With LDA, we obtain for InN4Sc3 [Cmmm] (-1.2% equibiaxial strain in (001)) a reciprocal of the direction-averaged inverse hole effective mass of 0.376 m0, a strain energy of 4.625 meV/atom and an average in-plane normal stress (+ tensile, − compressive) of -5.777 GPa.

Calculations on Cd6S3Se2Te [Cm] (uniaxially strained by -1% along [001]) with PBEsol (remark: doubtful: the differences between the cells may be largely numerical noise or rounding) yield a reciprocal of the direction-averaged inverse hole effective mass of 0.223 m0.

Calculations on Al5As5In2Sb2 [R3m] (-1% equibiaxial strain in (0001)) with PBE yield a reciprocal of the direction-averaged inverse hole effective mass of 0.135 m0, a strain energy of 2.093 meV/atom and an average in-plane normal stress (+ tensile, − compressive) of -1.249 GPa.

Calculations on β-Li3PO4 [Pmn21] with PBE yield a reciprocal of the direction-averaged inverse hole effective mass of 3.285 m0.

With LDA (VWN), we obtain for IMg2P [R3m] (remark: doubtful) a reciprocal of the direction-averaged inverse hole effective mass of 0.414 m0.

Calculations on fergusonite NbO4Y with PBEsol yield a reciprocal of the direction-averaged inverse hole effective mass of 1.787 m0.

Calculations on a 2D sheet of OPb (-1.2% in-plane uniaxial strain perpendicular to the shortest lattice vector) with PBE yield a reciprocal of the direction-averaged inverse hole effective mass of 1.742 m0, a strain energy of 0.362 meV/atom and an in-plane uniaxial stress (+ tensile, − compressive) of -0.154 N/m.

With PBE, we obtain for CaCdF4 [R-3m] (+0.75% equibiaxial strain in (10-10)) (remark: doubtful) a reciprocal of the direction-averaged inverse hole effective mass of 4.029 m0.

With PBE+D2, we obtain for AsBr2KSr2 [P-6m2] a reciprocal of the direction-averaged inverse hole effective mass of 0.692 m0.

Calculations on O8STe3Y8 [P4/mmm] with PBEsol yield a reciprocal of the direction-averaged inverse hole effective mass of 0.465 m0.

Calculations on AlGaIn2N4 [Pm] (uniaxial [010] strain of +2%, laterally clamped) with GLLB-SC yield a reciprocal of the direction-averaged inverse hole effective mass of 0.410 m0.

With r2SCAN, we obtain for Ga5InN6 [Cm] a reciprocal of the direction-averaged inverse hole effective mass of 0.471 m0.

With r2SCAN, we obtain for C5Si4Sn [P3m1] (applied [1-100]–[11-20] shear of +1.12%) a reciprocal of the direction-averaged inverse hole effective mass of 0.631 m0.

With LDA, we obtain for LaTe3Y [P3m1] a reciprocal of the direction-averaged inverse hole effective mass of 0.200 m0.

With PBE+U, we obtain for K3LiCr2O8 [P-3m1] (remark: doubtful) a reciprocal of the direction-averaged inverse hole effective mass of 3.649 m0.

With PBEsol, we obtain for AlN2Sc [P3m1] (uniaxially strained by -3.6% along [11-20]) (remark: doubtful) a reciprocal of the direction-averaged inverse hole effective mass of 3.036 m0.